Compound & Space group & Case & Theory & Remark & Result \\
\hline
Co$_{2}$PdPtCu$_{4}$ & P4mm & in the Co$_{2}$NiPtCu$_{4}$ lattice & LDA (VWN) & - & DOS near E$_{F}$ (about ±0.2 eV) 0.748 states/eV per atom; spin polarization near the Fermi level -50.40 %; largest local magnetic moment (spin contribution) 1.708 Bohr magnetons \\
MnP-type zirconium monotelluride & Pnma & under uniaxial strain of -0.5% in the [100] direction & PBE & - & DOS near E$_{F}$ (about ±0.2 eV) 0.417 states/eV per atom; strain energy E$_{s}$ 0.179 meV atom⁻¹; σ (uniaxial, tension positive) -0.325 GPa \\
L10 MnGa & P4/mmm & - & WC & - & DOS near E$_{F}$ (about ±0.2 eV) 0.480 states/eV per atom; Fermi velocity averaged over the Fermi surface 5.128 10⁵ m/s; spin polarization near the Fermi level -27.19 %; largest local magnetic moment (spin contribution) 2.519 Bohr magnetons \\
Fe$_{2}$Co$_{4}$ZnSi & R$\bar{3}$m & - & PBE & doubtful & DOS near E$_{F}$ (about ±0.2 eV) 0.250 states/eV per atom; spin polarization near the Fermi level 72.78 % \\
gallium antimonide & - & atomically thin sheet, in the AlSb lattice & LDA & doubtful & DOS near E$_{F}$ (about ±0.2 eV) 0.392 states/eV per atom \\
TaRu2Co & P4/mmm & - & WC & - & DOS near E$_{F}$ (about ±0.2 eV) 1.086 states/eV per atom; Fermi velocity averaged over the Fermi surface 3.982 10⁵ m/s \\
ordered Hf$_{0.5}$Zr$_{0.5}$Se$_{2}$ & P4/mmm & - & PBE+rVV10L & doubtful & DOS near E$_{F}$ (about ±0.2 eV) 0.334 states/eV per atom \\
Li2AgHF2 & P-3m1 & - & PBEsol & doubtful & DOS near E$_{F}$ (about ±0.2 eV) 0.076 states/eV per atom \\
Mn$_{6}$Mg$_{2}$CN & P4/mmm & - & revPBE & - & DOS near E$_{F}$ (about ±0.2 eV) 0.929 states/eV per atom; spin polarization near the Fermi level -34.24 %; largest local magnetic moment (spin contribution) 2.133 Bohr magnetons \\
orthorhombic NiGe & Pnma & +2.25% shear strain between [001] and [010] & SCAN & doubtful: the k-mesh, or the interpolation on it, may be too coarse & DOS near E$_{F}$ (about ±0.2 eV) 0.291 states/eV per atom \\
WCo$_{2}$Al & P4/mmm & in the NbCo$_{2}$Al lattice & r²SCAN & - & DOS near E$_{F}$ (about ±0.2 eV) 0.467 states/eV per atom; Fermi velocity averaged over the Fermi surface 3.909 10⁵ m/s \\
ordered PtNiGa$_{1.5}$Al$_{1.5}$ & Pm & +3% biaxial strain in (001), no Poisson relaxation & r²SCAN & - & DOS near E$_{F}$ (about ±0.2 eV) 0.219 states/eV per atom \\
MoPt2-type VPt$_{2}$ & - & +1.2% (100) biaxial strain & PBE & - & DOS near E$_{F}$ (about ±0.2 eV) 0.716 states/eV per atom; Fermi velocity averaged over the Fermi surface 4.547 10⁵ m/s; strain energy E$_{s}$ 6.373 meV atom⁻¹; ⟨σ$_{∥}$⟩ (tension positive) 5.716 GPa \\
Ca$_{2}$LaCP & P4mm & - & rev-vdW-DF2 & - & DOS near E$_{F}$ (about ±0.2 eV) 0.083 states/eV per atom \\
YBaCuCrO5 & P4mm & - & LDA+U & - & DOS near E$_{F}$ (about ±0.2 eV) 0.161 states/eV per atom; spin polarization near the Fermi level 31.95 %; largest local magnetic moment (spin contribution) 2.755 Bohr magnetons \\
Ti3VC4 & Pm-3m & - & rev-vdW-DF2 & - & DOS near E$_{F}$ (about ±0.2 eV) 0.313 states/eV per atom \\
HgPtP & P4/nmm & pressure: 1.5 GPa & PBE & - & DOS near E$_{F}$ (about ±0.2 eV) 0.469 states/eV per atom \\
TiNbAlC & P-3m1 & +1.5% biaxial strain in the (0001) plane & PW91 & - & DOS near E$_{F}$ (about ±0.2 eV) 0.332 states/eV per atom \\
Ta$_{2}$NbW$_{2}$C$_{5}$ & R$\bar{3}$m & pressure: 7.5 GPa & RPBE & - & DOS near E$_{F}$ (about ±0.2 eV) 0.315 states/eV per atom \\
TaCoGe & P4/nmm & on the lattice of TaPdGe & PBE & - & DOS near E$_{F}$ (about ±0.2 eV) 1.007 states/eV per atom; spin polarization near the Fermi level -14.95 %; largest local magnetic moment (spin contribution) 0.831 Bohr magnetons \\
CoNiAl$_{2}$ & P4/mmm & - & r²SCAN & - & DOS near E$_{F}$ (about ±0.2 eV) 0.509 states/eV per atom; Fermi velocity averaged over the Fermi surface 4.049 10⁵ m/s \\
W3Mo2N5 & Cm & +1% biaxial strain in the (100) plane & LAK & - & DOS near E$_{F}$ (about ±0.2 eV) 0.499 states/eV per atom \\
Co$_{2}$NiSi$_{6}$ & Immm & - & PBE & - & DOS near E$_{F}$ (about ±0.2 eV) 0.243 states/eV per atom \\
Hf$_{3}$CN$_{2}$ & I4/mmm & - & PBEsol & - & DOS near E$_{F}$ (about ±0.2 eV) 0.237 states/eV per atom; Drude plasma energy ħω_p averaged over directions 6.852 eV; basal-plane Drude plasma energy ħω_p 7.512 eV; c-axis Drude plasma frequency 5.291 eV; ⟨ρλ⟩ (orientational average) 10.16 10⁻¹⁶ Ω m²; basal-plane resistivity scaling figure of merit (ρ$_{0λ}$) 8.594 10⁻¹⁶ Ω m² \\